{"formula": "TlPm(SeO₄)₂", "sg": "No. 12", "xc": "r²SCAN shifted to the HSE06 gap", "refractive index at 589 nm for light polarized along b": 1.72, "refractive index n for 589 nm light polarised nearly normal to the b–c plane": 1.72, "n at 589 nm along the indicatrix axis 6° from the crystallographic c axis": 1.76}
{"formula": "C₁₄H₁₈Co₂N₂O₁₄", "sg": "No. 2", "xc": "r²SCAN+U+rVV10 shifted to the HSE06 gap", "real part of the refractive index at 589 nm with the electric field 29° off the b axis": 1.67, "refractive index at 589 nm in a direction 49° from the a axis": 1.75, "n at 589 nm along the indicatrix axis 41° from the crystallographic c axis": 1.83}
{"formula": "CaPdO₃", "sg": "No. 182", "xc": "r²SCAN shifted to the HSE06 gap", "real part of the refractive index at 589 nm with the electric field perpendicular to c": 2.28, "refractive index at 589 nm for light polarized along c": 2.61}
{"formula": "RbIn₅Br₆", "sg": "No. 12", "xc": "r²SCAN+rVV10 shifted to the HSE06 gap", "refractive index at 589 nm for light polarized along b": 2.55, "n at 589 nm along the indicatrix axis 16° from the crystallographic c axis": 2.57, "refractive index at 589 nm in a direction 35° from the a axis": 2.58}
{"formula": "C₁₀H₁₈N₂O₇", "sg": "No. 7", "xc": "r²SCAN+rVV10 shifted to the HSE06 gap", "n at 589 nm along the indicatrix axis 32° from the crystallographic c axis": 1.59, "refractive index at 589 nm in a direction 16° from the a axis": 1.65, "refractive index at 589 nm for light polarized along b": 1.65}
{"formula": "HfZr2Ni4Bi2Sb2", "sg": "I-42m", "xc": "r²SCAN shifted to the HSE06 gap", "real part of the refractive index at 589 nm with the electric field perpendicular to c": 5.42, "refractive index at 589 nm for light polarized along c": 5.69}
{"formula": "(NH₄)₄(CO₃)(HCO₃)₂·H₂O", "sg": "No. 42", "xc": "r²SCAN+rVV10 shifted to the HSE06 gap", "refractive index na at 589 nm": 1.45, "refractive index at 589 nm for light polarized along b": 1.57, "refractive index at 589 nm for light polarized along c": 1.58}
{"formula": "C16H14NPS2", "sg": "Pc", "xc": "r²SCAN+rVV10 shifted to the HSE06 gap", "refractive index at 589 nm for light polarized along b": 1.88, "refractive index at 589 nm in a direction 27° from the a axis": 1.91, "n at 589 nm along the indicatrix axis 43° from the crystallographic c axis": 2.11}
{"formula": "NaLiHfBr₆", "sg": "No. 163", "xc": "r²SCAN+rVV10 shifted to the HSE06 gap", "real part of the refractive index at 589 nm with the electric field perpendicular to c": 1.98, "refractive index at 589 nm for light polarized along c": 1.97}
{"formula": "GaVO₃", "sg": "No. 62", "xc": "r²SCAN+U shifted to the HSE06 gap", "refractive index na at 589 nm": 2.47, "refractive index at 589 nm for light polarized along b": 2.10, "refractive index at 589 nm for light polarized along c": 2.33}
{"formula": "Rb5AsS4F2", "sg": "Amm2", "xc": "r²SCAN+rVV10 shifted to the HSE06 gap", "refractive index na at 589 nm": 1.79, "refractive index at 589 nm for light polarized along b": 1.78, "refractive index at 589 nm for light polarized along c": 1.79}
{"formula": "AlZrSbO6", "sg": "P42nm", "xc": "r²SCAN shifted to the HSE06 gap", "real part of the refractive index at 589 nm with the electric field perpendicular to c": 1.93, "refractive index at 589 nm for light polarized along c": 2.04}
{"formula": "gadolinium iodate", "sg": "No. 14", "xc": "r²SCAN shifted to the HSE06 gap", "refractive index at 589 nm for light polarized along b": 2.02, "n at 589 nm along the indicatrix axis 7° from the crystallographic c axis": 2.06, "refractive index n for 589 nm light polarised nearly normal to the b–c plane": 2.13}
{"formula": "(PH4)(HI2)", "sg": "Cm", "xc": "r²SCAN+rVV10 shifted to the HSE06 gap", "n at 589 nm along the indicatrix axis 35° from the crystallographic c axis": 1.83, "refractive index at 589 nm for light polarized along b": 1.85, "refractive index at 589 nm in a direction 52° from the a axis": 2.24}
{"formula": "ZnBr₂·2H₂O", "sg": "No. 71", "xc": "r²SCAN+rVV10 shifted to the HSE06 gap", "refractive index na at 589 nm": 1.72, "refractive index at 589 nm for light polarized along b": 1.74, "refractive index at 589 nm for light polarized along c": 1.72}
{"formula": "Li3Mo(PO4)2", "sg": "C2/m", "xc": "r²SCAN+U shifted to the HSE06 gap", "n at 589 nm along the indicatrix axis 20° from the crystallographic c axis": 1.80, "refractive index at 589 nm for light polarized along b": 1.84, "refractive index at 589 nm in a direction 20° from the a axis": 1.84}